Simulation summary

[r2SCAN] hexagonal Ti4C3Bi (P6_3/mmc, hexagonal): modulus of rigidity = 93 GPa, tensile modulus = 234 GPa
[r2SCAN] Ag2CuPO4 (P1): lowest antisite pair formation energy = 0.60 eV
[r2SCAN+rVV10] In8Bi (P-31m): calculated density = 7.83 g/cm3, cohesive energy (E_coh) = 2.61 eV atom⁻¹, N(EF) = 0.48 per eV per atom
[an optimally tuned hybrid] Li2B6O9F2 (Cc): calculated energy band gap = 10.6 eV
[r2SCAN] monoclinic NaCrTiO4 (P2_1/m, monoclinic): compression modulus = 88 GPa
[HSE06] rhombohedral GaRh3O6 (R3, rhombohedral): calculated energy band gap = 3.0 eV
[r2SCAN] orthorhombic TiRhSi (Pnma, orthorhombic), dilute Cu solute: Cu solution enthalpy = -0.12 eV, solution enthalpy ΔH_sol of Cu at the solid solubility limit = 0.00 eV, V(cell with one Cu solute) − V(pristine cell) = -2.0 Å³, excess of the dissolution enthalpy at saturation over its element-referenced value = 0.12 eV
[r2SCAN] monoclinic Ba2Al2S5 (100) (C2/c, monoclinic): E_surf = 0.4 J m-2